[r2SCAN] rhombohedral Al4 Co2 Mn1 (#166), manganese-site hafnium, 1 in 6: DOS near E_F (about ±0.4 eV) = 0.414 states/eV per atom, spin polarisation near the Fermi level = -4.33 %, total spin magnetic moment of the cell = 3.263 Bohr magnetons, largest local magnetic moment (spin contribution) = 3.361 Bohr magnetons
[SCAN] D022 tantalum trialuminide (#139): DOS near E_F (about ±0.4 eV) = 0.165 states/eV per atom
[r²SCAN+rVV10] orthorhombic Al1 Y2 (#62): DOS near E_F (about ±0.4 eV) = 0.847 states/eV per atom
[MS1] Sc4GaC2Sb (P-6m2), neutral Sb vacancy, 32-atom cell: DOS near E_F (about ±0.4 eV) = 0.327 states/eV per atom
[r²SCAN+D3(BJ)] ZrTa2Pt2Se10 (P-3m1), neutral Pt vacancy, 45-atom cell: DOS near E_F (about ±0.4 eV) = 0.334 states/eV per atom
[PBEsol] monoclinic Al1 B1 Ba2 Pd6 (#12), neutral barium vacancy, 30-atom cell: DOS near E_F (about ±0.4 eV) = 0.353 states/eV per atom
[r²SCAN+rVV10] SnGe13 (P1): DOS near E_F (about ±0.4 eV) = 0.024 states/eV per atom
[r2SCAN] Sc2CoSi2 (C2/m), Bi substituting for Si (next to 1 Co, 7 Sc and 1 Si), 25% Bi: DOS near E_F (about ±0.4 eV) = 0.597 states/eV per atom
[HSE06] rhombohedral Ni1 Pd2 Sc4 Zn1 (#166), neutral nickel vacancy, 32-atom cell: DOS near E_F (about ±0.4 eV) = 0.555 states/eV per atom
[PBEsol] triclinic As1 Cd1 Ge1 P1 Sn1 (#1), arsenic-site tellurium, 1 in 7: DOS near E_F (about ±0.4 eV) = 0.162 states/eV per atom
[vdW-DF-cx] tetragonal Ag1 Ga6 Sn1 (#123), silver-site magnesium, 1 in 4: DOS near E_F (about ±0.4 eV) = 0.361 states/eV per atom
[r2SCAN] tetragonal Bi1 Cu1 Pd6 (#123), neutral copper antisite on the palladium site (next to 2 Bi, 2 Cu and 8 Pd), 32-atom cell: DOS near E_F (about ±0.4 eV) = 0.755 states/eV per atom
[PBEsol] monoclinic Mg1 Sc5 Se6 (#12): DOS near E_F (about ±0.4 eV) = 0.543 states/eV per atom, Hill shear modulus = 41.98 GPa, isotropic Young's modulus in the Voigt–Reuss–Hill (VRH) scheme = 108.2 GPa, Poisson's ratio (Voigt–Reuss–Hill average) = 0.289, polycrystalline longitudinal sound velocity = 5.281 km s⁻¹, S-wave velocity of the polycrystalline material = 2.877 km s⁻¹
[r2SCAN] monoclinic Ru5 Sc6 Sn1 (#12), scandium-site tungsten (9-fold site), 1 in 12: DOS near E_F (about ±0.4 eV) = 0.395 states/eV per atom
[HSE06] A15 V3Sn, vanadium-site iridium, 1 in 24: DOS near E_F (about ±0.4 eV) = 0.660 states/eV per atom
[TM] monoclinic Ag1 Co4 Ir3 (#10), cobalt-site iron (site 1 of 3), 1 in 16: DOS near E_F (about ±0.4 eV) = 1.100 states/eV per atom, spin polarisation near the Fermi level = -35.78 %, total spin magnetic moment of the cell = 34.41 Bohr magnetons, largest local magnetic moment (spin contribution) = 2.948 Bohr magnetons